Computed values

| Compound | Symmetry | System | Functional | Largest spin moment on one atom [μB] |
|---|---|---|---|---|
| H4MnO2BrCl | Cm | under uniaxial strain of +1.5% in the [010] direction | PBE | 4.122 |
| PbV4O8 | C2/m | - | PBE+U | 1.860 |